[r2SCAN on HSE06 geometries] alpha-alumina (R3̄c), Y atom occupying an Al lattice site paired with a C atom occupying an O lattice site, charge 0, spin 1, about C1 symmetry, nucleus: C with 3 Al at 1.93 to 2.10 Å and 1 Y at 2.35 Å, part of the defect and with the most spin: spin density integrated over the atom's Voronoi cell = 1.473 electrons
[r2SCAN with HSE06 band edges] trigonal lithium niobate, Bi atom occupying a Li lattice site (remark: a further charge may be stable): highest thermodynamically stable charge state = 4 e, lowest stable charge state q = 2 e
[ωB97X-D3(BJ)] gas-phase reaction SiBr₄ + CH₃C(O)OH → SiBr₃OC(CH₃)(O) + HBr: reaction entropy ΔSr (298 K, 1 bar) = -11.0 J/(mol K), ZPE correction to ΔH_rxn = -12.3 kJ mol⁻¹
[r2SCAN on HSE06 geometries] hafnium oxide (HfO₂) (Pca2₁), O monovacancy paired with a Zr atom occupying a Hf lattice site, charge -1, spin 1/2, on the O site with 4 Hf at a mean 2.18 Å, about C1 symmetry, nucleus: O with 3 Hf at 2.11 to 2.22 Å and 1 Zr at 2.16 Å, 2.16 Å from the atom with the most spin (remark: the electron may be partly the host's own): CQ(¹⁷O) = -1.47 MHz, spin density integrated over the atom's Voronoi cell = 0.039 electrons
[r2SCAN+rVV10] single W adatom on the Cu(100) surface whose outermost layer is one-quarter Ag (remark: the adatom is metastable, as it's lower once it enters or rearranges the surface; the added element's arrangement is assumed): shortest distance to an Cu atom at the most stable adsorption site = 2.46 angstrom, height above the topmost atom of the clean surface at the most stable adsorption site = 1.55 angstrom, Bader charge q in the most favorable site = 0.26 e, Hirshfeld spin moment (absolute value) of the adsorbed atom at its global-minimum adsorption site = 3.57 μB
[HSE06 on r2SCAN+rVV10 geometries] Ti-alloyed polar Pca2₁ ZrO₂ with Ti on 12.5% of cation sites, Zr₂₈Ti₄O₆₄ SQS (one configuration), (111) film strained biaxially by 0%, collective polarization reversal with role reversal of polar and spacer layers: calculated electronic band gap (at the transition state) = 4.83 eV
[r2SCAN on r2SCAN+rVV10 geometries] diamond (111) capped by a monolayer of H, one on each top C, Cl atom (in Cl3Hf; bonded to Hf; one of 3 alike) of the adsorbed product of the step C-H* + HfCl4 → C-HfCl3* + HCl, 1.14 nm⁻² coverage (remark: the product may have lower forms): ground-state Bader charge of Cl = -0.59 e, QTAIM charge of Cl in the presence of the core hole, including the hole's charge = 0.09 e, core-hole-induced increase in the adsorbate's Bader electron count (overestimates CT) = 0.24
[PBEsol] rock salt Al0.75Sc0.25N with Zn on 2.08% of the cation sites and Hf on 2.08% of the cation sites, stress-free, one quasi-random Al34Sc12HfZnN48 cell (remark: not checked against measurements): lattice parameter a = 4.191 angstrom
[HSE06 on r2SCAN geometries] a-InZnO (In:Zn = 2:1), In atom (neighbours O at 2.09, 2.11, 2.16, 2.20 and 2.25 Å; nearest metal In at 3.20 Å; 3.62 Å from the defect) at an O vacancy with one H 3.6 Å away (charge 0; as H on metal; the missing O was bonded to 3 In; the metals nearest to the vacant site are In at 2.0 Å, In at 2.0 Å, In at 2.7 Å, In at 3.4 Å and In at 3.5 Å) (remark: a learned potential made the glass; it may ionize in a larger cell; this form is never the stable one in HSE06): s-like net spin within the atom's PAW radius = 0.002 electrons, p-projected spin density integrated over the atomic PAW sphere = 0.001 electrons, nd↑ − nd↓ in the atom's PAW sphere = 0.001 electrons
[LAK on r2SCAN geometries] amorphous Ga2O3, O atom (bonded to 3 Ga at 1.81 to 2.00 Å), defect-free, quenched sample 5 (remark: such values missed their lab check; a learned potential made the glass): oxygen-17 quadrupolar coupling C_Q = 4.93 MHz
[HSE06] cubic indium oxide, Zn atom occupying an In lattice site paired with a Ga atom occupying an In lattice site, charge 0, spin 1/2, on the In site with 6 O at a mean 2.18 Å and the In site with 6 O at a mean 2.19 Å, about C1 symmetry, nucleus: O with 4 In at 2.13 to 2.27 Å, 2.71 Å from the atom with the most spin (remark: a lower, rearranged state exists): ¹⁷O A-tensor eigenvalue of smallest magnitude = 1.98 MHz, intermediate-magnitude principal value of the ¹⁷O hyperfine tensor = 2.34 MHz, oxygen-17 hyperfine interaction tensor eigenvalue farthest from zero = -29.4 MHz, core-polarization contribution to the ¹⁷O isotropic hyperfine coupling constant = 8.88 MHz
[r2SCAN + T-matrix and Boltzmann transport] diamond-cubic Ge (Fd-3m), Mn on Ge's site, neutral, 3 unpaired electrons, 1e20 defects/cm³ (remark: this method missed its lab check; leaves out scattering by the defect's spin or reorientation): phonon thermal conductivity at 200 K = 39.4 W/mK, phonon thermal conductivity at 400 K = 23.8 W/mK, phonon thermal conductivity at 600 K = 17.3 W/mK